DFT results

Within r²SCAN, tetragonal Y4MgRh2Cu [P4/mmm] is found to have a lightness in the CIE L*a*b* color space of 68, a CIELAB red-green coordinate a* of 0.00, a CIELAB b* of -4 and a C*ab of 4.
rhombohedral SrCuGaAl [R3m] was studied in r²SCAN, where its bulk modulus B equals 56 GPa.